When MoF6* dissociation to MoF5* + F* over F-precovered (14.5 nm⁻²), Si-terminated tetragonal MoSi2(112) (simulation cell of 1.24 nm² in the surface plane) is calculated with r2SCAN+rVV10//rev-vdW-DF2 (remark: the same calculation in rev-vdW-DF2 missed its lab check on clean surfaces' barriers; the surface itself rearranges; the layer rearranges into a lower form than its reference; an adsorbed state may be short-lived; it may split as it lands; the layer has a lower arrangement that the search missed; counts from the reactant's rearranged layer; the top may be too high, as its layer is in a higher form than the reactant's; may include a further rebuilding of the surface; no saddle was found on the path; the top lies below the separated reactants or products), the peak energy of the proposed pathway relative to the adsorbed products at infinite separation is 0.52 eV.

We ran rev-vdW-DF2 on the reaction Ni(CH2CHCH2)* → Ni(CH2CCH2)* + H* on Ni-terminated δ-Ni2Si(100) (axes b < a < c) precovered with 8.6 SiCl per nm² (1.05 nm² cell) (remark: this method missed its lab check on clean surfaces' barriers; an adsorbed state may be short-lived; the layer has a lower arrangement that the search missed; counts from the reactant's rearranged layer; the top may be too high, as its layer is in a higher form than the reactant's; a lower path may have been missed; no saddle, and the path may rise further) and found that its peak energy of the proposed pathway relative to the adsorbed products at infinite separation is 1.38 eV.

We ran rev-vdW-DF2 on the reaction SiH2Cl2* → SiHCl2* + H* on Si-terminated NbSi2(10-12) precovered with 7.8 CH3 per nm² (1.53 nm² cell) (remark: this method missed its lab check on clean surfaces' barriers; the surface itself rearranges; the layer rearranges into a higher form than its reference, and a lower one may exist; may include a further rebuilding of the surface; the barrier may be far too high, as the top wasn't joined to the reactant; no saddle, as the path falls straight to the products) and found that its peak energy of the proposed pathway relative to the adsorbed products at infinite separation is 1.13 eV.

We ran optB88-vdW//rev-vdW-DF2 on the reaction Si2H6* → 2 SiH3* on Ni/Si-terminated NiSi(111) precovered with 1.9 Me-amd per nm² (1.54 nm² cell, Me-amd: N,N'-dimethylacetamidinate) (remark: the same calculation in rev-vdW-DF2 missed its lab check on clean surfaces' barriers; the layer rearranges into a higher form than its reference, and a lower one may exist; the search may have missed a lower arrangement of the layer; the barrier may be far too high, as the top wasn't joined to the reactant; getting through the layer probably has a higher barrier; no saddle, as the path falls straight to the products) and found that its peak energy of the proposed pathway relative to the adsorbed products at infinite separation is 1.67 eV.

When the step O3* → O2* + O* on hfac-precovered Ir(211) (1.6 hfac/nm²) (1.82 nm² cell, hfac: hexafluoroacetylacetonate) is calculated with optB88-vdW//rev-vdW-DF2 (remark: the same calculation in rev-vdW-DF2 missed its lab check on clean surfaces' barriers; a stray imaginary mode, so a lower structure may lie near; no saddle was found on the path), the peak energy of the proposed pathway relative to the adsorbed products at infinite separation is 2.83 eV and the top of the proposed energy profile, with the gas-phase reactant as the zero of energy is -3.62 eV.

We ran r2SCAN+rVV10//rev-vdW-DF2 on the reaction AlH(CH3)2* → AlH(CH3)* + CH3* on Al-terminated γ-TiAl(110) precovered with 3.7 CH3CH(CH3)O per nm² (1.37 nm² cell) (remark: the same calculation in rev-vdW-DF2 missed its lab check on clean surfaces' barriers; the layer rearranges into a higher form than its reference, and a lower one may exist; the search may have missed a lower arrangement of the layer; the barrier may be far too high, as the top wasn't joined to the reactant; no saddle, as the path falls straight to the products; the slab's lower magnetic state isn't used; further bonds break past the saddle) and found that its peak energy of the proposed pathway relative to the adsorbed products at infinite separation is 1.50 eV.

When H loss from SiH2I2* to give SiHI2* and H* on the Si-terminated (10-12) facet of TaSi2 already carrying 7.9 Br adatoms per nm² (simulation cell of 1.53 nm² in the surface plane) is calculated with optB88-vdW//rev-vdW-DF2 (remark: the same calculation in rev-vdW-DF2 missed its lab check on clean surfaces' barriers; the surface itself rearranges; the layer has a lower arrangement that the search missed; the layer rearranges into a higher form than its reference, and a lower one may exist; may include a further rebuilding of the surface; the barrier may be far too high, as the top wasn't joined to the reactant; no saddle, as the path falls straight to the products), the peak energy of the proposed pathway relative to the adsorbed products at infinite separation is 1.72 eV.

When the surface reaction WCl(ads) → W(ads) + Cl(ads) on tetragonal WSi2(112) (Si-terminated, O precoverage 14.5 nm⁻²) (simulation cell of 1.24 nm² in the surface plane) is calculated with RPBE//rev-vdW-DF2 (remark: the surface itself rearranges; the layer rearranges into a higher form than its reference, and a lower one may exist; an adsorbed state may be short-lived; the layer has a lower arrangement that the search missed; the barrier may be too high, as the path starts above the reactants' lowest state; may include a further rebuilding of the surface; no saddle, and the path may rise further), the peak energy of the proposed pathway relative to the adsorbed products at infinite separation is 2.06 eV.